{"formula": "GeSe", "sg": "Pmc2₁", "case": "carriers: electrons", "xc": "hybrid DFT (HSE06)", "minimum vertical separation between the two lowest conduction bands near the CBM (HSE06, up to 5 eV) [eV]": 0.25, "in-plane m*e,max/m*e,min (HSE06)": 194.5, "HSE06 electron effective mass along the lightest in-plane direction [m0]": 0.14}
{"formula": "Rh8Zn3Si5", "sg": "R3", "case": "spin-orbit: if heavy", "xc": "phonons alone in r2SCAN, at 300 K", "intrinsic (phonon-limited) resistivity ρ at room temperature [μΩ·cm]": 64.46, "electron mean free path at room temperature [nm]": 3.1}